Simulation summary

Within PBE+D3(BJ), Au1 Ga1 Te2 (P6̄m2) is found to have a lattice constant a of 4.591 Å, a lattice constant c of 20.57 Å, a density of 6.925 g/cm³ and a mean distance to the nearest neighbour of 2.723 Å. Mo1 S2 Se2 W1 (P3̄m1) (-0.5% uniaxial strain along [1-100]) was studied in r2SCAN+D3(BJ), where its lattice constant a equals 3.222 Å, its lattice constant c equals 25.44 Å, its density equals 7.265 g/cm³, its mean distance to the nearest neighbour equals 2.443 Å, its shortest distance from Mo to its first shell of neighbours equals 2.403 Å and its longest distance from Mo to its first shell of neighbours equals 2.519 Å. Cd1 Hg3 Se1 Te4 Zn1 (Cm) (+1.6% biaxial strain in the (010) plane) was studied in DFT (PBE), where its lattice constant a equals 24.13 Å, its lattice constant b equals 4.516 Å, its lattice constant c equals 6.583 Å, its density equals 6.585 g/cm³, its mean distance to the nearest neighbour equals 2.755 Å and its shortest distance from Se to its first shell of neighbours equals 2.724 Å. Within DFT (PBEsol), hexagonal diamond Si (P6₃/mmc) (+1% uniaxial strain along [1-100]) is found to have a lattice constant a of 3.852 Å, a lattice constant c of 6.318 Å, a density of 2.312 g/cm³, a mean distance to the nearest neighbour of 2.352 Å, a shortest distance from Si to its first shell of neighbours of 2.352 Å and a longest distance from Si to its first shell of neighbours of 2.367 Å. Measurements on unstrained Si (phase not stated) find a density of 2.33 g/cm³ (77 K). Measurements on unstrained Si (δ-Si, α-La type, P63/mmc) find a = 3.8, c = 6.28 Å (decompressed from β-Si). Ge2 Pb2 Se3 Te3 (Cm) (+3% biaxial strain in the (001) plane) was studied in rVV10, where its lattice constant a equals 20.21 Å, its lattice constant b equals 4.334 Å, its lattice constant c equals 7.132 Å, its density equals 6.534 g/cm³, its mean distance to the nearest neighbour equals 2.834 Å and its shortest distance from Te to its first shell of neighbours equals 2.776 Å. Within PBE+D3(BJ), ordered WS₁.₇₅Se₀.₂₅ (Pm) is found to have a lattice constant a of 5.486 Å, a lattice constant b of 3.169 Å, a lattice constant c of 12.23 Å, a density of 8.108 g/cm³, a mean distance to the nearest neighbour of 2.417 Å and a β of the conventional cell of 90.02 °. Within r2SCAN meta-GGA, In2GaAlO6 (Cm) is found to have a lattice constant a of 12.31 Å, a lattice constant b of 3.196 Å, a lattice constant c of 5.948 Å, a density of 6.033 g/cm³, a mean distance to the nearest neighbour of 1.913 Å and a β of the conventional cell of 96.65 °. Se2 Zr1 (P3̄m1) was studied in PBE+D3(BJ), where its lattice constant a equals 3.737 Å, its lattice constant c equals 6.032 Å, its density equals 5.672 g/cm³ and its mean distance to the nearest neighbour equals 2.686 Å. Experimentally, Se2 Zr1 (P-3m1) has a = 3.773 Å (CdI2 type) and a density of 5.47 g/cm³.